* MgO (magnesium oxide), Ge on the Mg site (GeMg), lowest-energy configuration for each charge state: DD-r2SCAN (remark: not checked against measurements) elastic dipole P at charge +2, Fermi level at the valence band maximum, with P_ij = P δ_ij (positive for expansion of the host) 0.8 eV
* diamond cubic Si in Fd-3m, interstitial Co, in the lowest form on its migration path: DD-r2SCAN (remark: a rival form or path lies close; the same calculation in r2SCAN missed its lab check) diagonal component of the isotropic elastic dipole tensor, P_11 = P_22 = P_33 (charge state 0, positive for lattice expansion) -0.2 eV
* Rh (rhodium metal), substitutional P atom (PRh): RPBE (remark: the same calculation in PBEsol missed its lab check) isotropic elastic dipole (positive for lattice expansion) -2.9 eV
* 3C-silicon carbide in F-43m, No. 216, Ga on the Si site (GaSi), lowest-energy configuration for each charge state: HSE06 (remark: not checked against measurements) elastic dipole P at charge -1, Fermi level at the valence band maximum, with P_ij = P δ_ij (positive for expansion of the host) 6.7 eV
* B2 RuAl in Pm-3m, Hf on Al's site: RPBE (remark: not checked against measurements) isotropic elastic dipole (positive for lattice expansion) 9.7 eV
* GaAs (gallium arsenide), Mn on the Ga site (MnGa), lowest-energy configuration for each charge state: r2SCAN elastic dipole P at charge -1, Fermi level at the valence band maximum, with P_ij = P δ_ij (positive for expansion of the host) 1.5 eV
* Pt (platinum), substitutional Y atom (YPt): PBEsol (remark: this method missed its lab check) isotropic elastic dipole (positive for lattice expansion) 12.6 eV
* Al in Fm-3m, interstitial F, in the lowest form on its migration path: RPBE (remark: the same calculation in PBEsol missed its lab check) isotropic elastic dipole (positive for lattice expansion) 7.0 eV
* Ge (germanium), Ti interstitial (Ti_i), lowest-energy configuration for each charge state: r2SCAN elastic dipole P at charge +1, Fermi level at the valence band maximum, with P_ij = P δ_ij (positive for expansion of the host) 6.5 eV
* B2 nickel monoaluminide in Pm-3m, No. 221, Rh on the Al site (RhAl): PBEsol (remark: not checked against measurements) isotropic elastic dipole (positive for lattice expansion) 1.2 eV
* Au (gold), substitutional Cd atom (CdAu): RPBE (remark: the same calculation in PBEsol missed its lab check) isotropic elastic dipole (positive for lattice expansion) 1.8 eV
* zinc-blende SiGe in F-43m, interstitial Zn, an ordered alloy, in its lowest form at each charge: HSE06 (remark: not checked against measurements) elastic dipole P at charge +2, Fermi level at the valence band maximum, with P_ij = P δ_ij (positive for expansion of the host) 7.4 eV
* AlAs (aluminum arsenide), missing As atom (VAs), lowest-energy configuration for each charge state: DD-r2SCAN (remark: not checked against measurements) elastic dipole P at charge +1, Fermi level at the valence band maximum, with P_ij = P δ_ij (positive for expansion of the host) -5.4 eV
* diamond (carbon), monovacancy (VC), lowest-energy configuration for each charge state: r2SCAN elastic dipole P at charge -1, Fermi level at the valence band maximum, with P_ij = P δ_ij (positive for expansion of the host) 1.9 eV
* Ta (tantalum) in Im-3m, No. 229, substitutional Ti atom (TiTa): RPBE (remark: the same calculation in PBEsol missed its lab check) isotropic elastic dipole (positive for lattice expansion) -1.2 eV
* NiSi2 (nickel disilicide) in Fm-3m, No. 225, Au on the Ni site (AuNi): RPBE (remark: not checked against measurements) isotropic elastic dipole (positive for lattice expansion) 13.4 eV